Computed values

Q: What does GGA-PBEsol give for Mo₂NiPt (space group P2/m) ((2,2) superlattice)?
A: The Debye temperature (elastic) is 405.4 K.

Q: What does v2-sregTM give for a nanosheet of TaNbCSe₂ (parallel-stacked bilayer, Se on top of Se) (remark: doubtful)?
A: The vacuum work function is 5.15 eV.

Q: What does LDA give for Fe2NiGa (space group F-43m)?
A: The ΔE_f is -0.18 eV atom⁻¹.

Q: What does r²SCAN give for AgCu₂I₂Br₂ (space group P-42m) ((2,2) superlattice)?
A: The crystal density is 5.189 g/cm^3, the average nearest-neighbor distance is 2.529 Å, the length of lattice vector a is 5.813 Å, the cell parameter along the c axis is 12.29 Å, the average distance from I to its 3 nearest neighbors is 2.645 Å and the average distance from Br to its 3 nearest neighbors is 2.511 Å.